DFT results

formula  space group  case  theory  remark  electron spin dipole-dipole part of the fine-structure parameter D [MHz]  magnitude of the zero-field splitting parameter E (spin-spin contribution only) [MHz]
alpha-alumina  R-3c  C_O–C_O complex, q = 0, S = 1, approximate C1 symmetry  r2SCAN on HSE06 geometries  such values missed their lab check; not corrected for spin contamination; values under 150 MHz may be the supercell's  8491  77
C  Fd-3m  Be on C's site next to N on C's site, charge +1, spin 1, about C3v symmetry  PBEsol on HSE06 geometries  such values missed their lab check; not corrected for spin contamination  1509  0.00